Simulation summary

Compound, Space group, Case, Theory, Remark, A_iso(⁵⁵Mn) [MHz], ⁵⁵Mn anisotropic hyperfine coupling b (A∥ = a + 2b) [MHz]
wurtzite GaN, P63mc, "Mg on Ga's site next to Mn on Ga's site, charge -1, spin 2, about Cs symmetry, nucleus: Mn with 4 N at 1.89 to 2.02 Å, part of the defect and with the most spin", r2SCAN on HSE06 geometries, "transition-metal guests' couplings missed their lab check; the orbital term is left out, and may be large", -72.8, -20.4
diamond-cubic Ge, Fd-3m, "Mn on Ge's site, at the measured lattice, charge -1, spin 2, about Cs symmetry, nucleus: Mn with 4 Ge at 2.46 to 2.50 Å, part of the defect and with the most spin", PBEsol on HSE06 geometries, "transition-metal guests' couplings missed their lab check; the orbital term is left out, and may be large", -33.4, -7.85
α-Al2O3, -, "Mn(Al) center, charge +1, spin 3/2, about C3 symmetry, nucleus: Mn with 6 O at 1.87 to 1.92 Å, part of the defect and with the most spin", DFT-HSE06, "transition-metal guests' couplings missed their lab check; the orbital term is left out, and may be large", -122, 1.10